DFT results

Within rev-vdW-DF2, the band of the antisymmetric C-H stretch of CH3 bonded to N (the 2nd highest in wavenumber of 3 such; one mode per cell) at the reacting site after the step N-H* + HfCp(NMe2)3 → N-Hf(C5H5)(NMe2)2* + HNMe2 on β-Si3N4(0001) with 6.0 NH2 and 6.0 NH per nm² (1.5 nm² cell) (remark: not checked against measurements; the product may have lower forms) is found to have an IR intensity per cell with the field normal to the surface of 0.1 km/mol. Within r2SCAN+rVV10, the band of the O-H stretch of hydrogen-bonded OH bonded to two Al (one mode per cell) at the reacting site before the step O-H* + O-HfCl3* → (O)2HfCl2* + HCl (earlier: HfCl4 binds at O-H and loses Cl as HCl) on hydroxylated (0001) surface of α-Al2O3 at a bridging OH coverage of 15.3 nm⁻² (1.4 nm² cell) (remark: not checked against measurements) is found to have an IR intensity per cell with the field normal to the surface of 7.8 km/mol. Within PBEsol, the band of the torsion of OH bonded to Hf (mixed with the motion of the slab's own bonds; one mode per cell) at the reacting site before the step O-H* + MoO2Cl2 → O-MoO2Cl* + HCl on hydroxylated (-111) face of monoclinic-phase HfO2 with singly coordinated OH at 2.3 nm⁻² and bridging OH at 2.3 nm⁻² (1.3 nm² cell) (remark: not checked against measurements; less sure, as it couples to atoms that were held) is found to have an IR intensity per cell with the field normal to the surface of 29 km/mol. Within PBEsol, the band of the Al-N stretch of NH2 bonded to Al and Hf (one mode per cell) at the reacting site after the step N-H* + HfCl4 → N-HfCl3* + HCl on (NH2 + H)/AlN(10-10) at full coverage (one NH2 atop each surface Al, one H atop each surface N) (0.9 nm² cell) (remark: not checked against measurements; the product may have lower forms; less sure, as it couples to atoms that were held) is found to have an IR intensity per cell with the field normal to the surface of 31 km/mol. The band of the O-H stretch of OH bonded to Si (3 modes per cell) at the reacting site before the step O-H* + Hf(OMe)4 → O-Hf(OMe)3* + MeOH on α-cristobalite SiO2(101) slab bearing 4.9 single silanols (≡Si-OH) per square nanometer of surface (1.6 nm² cell) was studied in r2SCAN+rVV10 (remark: not checked against measurements), where its IR intensity per cell with the field normal to the surface equals 12 km/mol. The band of the Si-H stretch of SiH bonded to four Si (one mode per cell) at the reacting site after the step Si2H6(g) → Si2H5* + H* (at an adatom and the nearest rest atom (bare Si and bare Si)) on clean Si(111)-2×2 with adatoms (1.5 nm² cell) was studied in r2SCAN+rVV10 (remark: not checked against measurements; this method's intensities are noisy on Si and Ge, and weak ones by twofold or more; the product may have lower forms), where its IR intensity per cell with the field normal to the surface equals 47 km/mol. The band of the symmetric C-H stretch of CH2 bonded to C and N (2 modes per cell) at the reacting site after the step Ge-H* + Hf(NEtMe)4 → Ge-Hf(NEtMe)3* + HNEtMe on Ge(100)-(2×1):H with one H bonded to each Ge of every dimer (1.3 nm² cell) was studied in PBEsol (remark: not checked against measurements; the product may have lower forms), where its IR intensity per cell with the field normal to the surface equals 6.9 km/mol. Within PBEsol, the band of the O-H stretch of hydrogen-bonded OH bonded to two Ga (the 3rd highest in wavenumber of 4 such; 2 modes per cell) on hydroxylated β-Ga2O3(010) (5.8 terminal OH/nm², 5.8 bridging OH/nm²) (1.4 nm² cell) (remark: not checked against measurements; rough, from few k-points) is found to have an in-plane IR intensity per cell (x + y) of 3200 km/mol. Within PBEsol, the band of the rock of CH3 bonded to Si (the highest in wavenumber of 3 such; 3 modes per cell) at the reacting site after the step O-H* + SiMe3(NMe2) → O-SiMe3* + HNMe2 on hydroxylated (-111)-oriented monoclinic ZrO2 surface with 4.5 × 10¹⁴ bridging OH/cm² (1.3 nm² cell) (remark: not checked against measurements; the product may have lower forms; rough, from few k-points) is found to have an in-plane IR intensity per cell (x + y) of 360 km/mol.